- a free-standing (201) film of 7 cation layers cut from antipolar orthorhombic (Pbca) ZrO2, indexed on a 10.1 × 5.3 × 5.1 Å cell, bare: r2SCAN+rVV10 (remark: not checked against measurements) longitudinal surface stress along the 5.26 Å edge of the surface cell (negative if compressive) -1.04 N/m, surface stress in the in-plane direction orthogonal to the 5.26 Å edge of the surface cell (positive values tensile) 7.49 N/m, surface shear stress magnitude along the 5.26 Å cell vector 0.36 N/m
- gas-phase dissociative electron attachment e⁻ + Si(OH)(OEt) → Si(OEt)⁻ + OH: ωB97M-V//ωB97X-D3(BJ) (remark: not checked against measurements) reaction threshold energy from thermochemistry at 0 K 5.03 eV
- the gas-phase dissociation SiH2ClI → SiH2I + Cl: B2GP-PLYP-D3(BJ)//ωB97X-D3(BJ) (remark: not checked against measurements) BDE at 0 K 4.51 eV
- isolated neutral Fe–Re atom pair, lowest electronic state found, spin-unrestricted: scalar-relativistic r2SCAN net number of unpaired electrons at 1.3 Å 3, net number of unpaired electrons at 1.4 Å 3, net number of unpaired electrons at 1.5 Å 3, net number of unpaired electrons at 1.6 Å 3, net number of unpaired electrons at 1.8 Å 3, net number of unpaired electrons at 2 Å 7
- gaseous SCl2⁻, doublet, anion of: sulfur dichloride: ωB97X-D3(BJ) zero-point energy EZP 0.037 eV
- reaction MoHCp(CO)2* → MoH(CO)2* + (Cp)* on Mo(110): harmonic transition-state theory on RPBE//rev-vdW-DF2 (remark: a lower path, on which other bonds change too, may exist; DFT didn't follow the whole path) log10 k_fwd (s⁻¹) at 200 °C -10.4, log10 k_fwd (s⁻¹) at 300 °C -6.1, log10 k_fwd (s⁻¹) at 400 °C -3.2, log10 of the site-normalized backward rate constant in s⁻¹ at unit coverages, 300 °C -2.9
- GaAs (F-43m) with Sn on 6.25% of the Ga sites (1.4×10²¹ cm⁻³), periodic array of neutral dopants, at the undoped r2SCAN lattice, no spin-orbit coupling: HSE06 on r2SCAN geometries (remark: this method missed its lab check; the sampled k-points may miss some valleys) blue shift of the absorption edge of the undoped host at the same electron concentration in jellium 0.875 eV, optical mass of the pristine host at the same free-electron density with compensating jellium 0.233 mₑ, bare plasma energy of the jellium-doped host at the same electron density 2.85 eV
- isolated neutral K–Ag atom pair, lowest electronic state found, relative to the separate atoms: scalar-relativistic ωB97M-V (remark: not checked against measurements) pair potential V(r) at r = 0.25 Å 9338.4 eV, pair potential V(r) at r = 0.3 Å 6236.3 eV, pair potential V(r) at r = 0.35 Å 4234.1 eV, pair potential V(r) at r = 0.4 Å 2958.8 eV, pair potential V(r) at r = 0.45 Å 2138.7 eV, pair potential V(r) at r = 0.5 Å 1586.5 eV
- amorphous Al2O3 with 7.2 OH per 100 Å² of surface, reaction [C2H3O2]* + MoO2Cl2 → Cl* + [C2H3O2]MoO2Cl* at a full inhibitor layer of acetic acid (bound by AcOH + OH* → C2H3O2* + H2O; 5.4 per nm²), less one molecule per cell,, 1.11 nm² cell, gas at 10 Pa: transition-state theory on r2SCAN+rVV10 (remark: not checked against measurements; one patch of a glass that a learned potential made; the reference layer relaxed to a lower form; the slab has a lower form; with estimated vibrations) log10(ν / s⁻¹) of the reaction out of the adsorbed state at 400 °C 13.2, common logarithm of the forward reaction rate coefficient (per second, from the adsorbed state) at 400 °C 1.7
- reaction Al(N(CH3)2)* + H* → Al* + HN(CH3)2* on Al-terminated RuAl(100): rev-vdW-DF2 (remark: this method missed its lab check) activation energy relative to the separately adsorbed reactants 1.72 eV
- amorphous SiO2 with 4.1 OH per 100 Å² of surface, MoO2Br2 adsorbed on a full inhibitor layer of acetic acid (bound by AcOH + OH* → C2H3O2* + H2O; 3.4 per nm²), less one molecule per cell,, 1.45 nm² cell: ωB97M-V//r2SCAN+rVV10 (remark: not checked against measurements; one patch of a glass that a learned potential made; the slab has a lower form) energy of molecular adsorption, with negative values meaning bound -0.89 eV
- gaseous WHCl3, name: trichlorohydridotungsten: binary-encounter-Bethe (BEB) theory on Hartree-Fock orbitals with an ωB97M-V threshold (remark: not checked against measurements; Hartree-Fock's electronic state may differ from DFT's) maximum total EI cross section 13.9 Å², electron kinetic energy at the ionisation cross-section peak (E_peak) 72 eV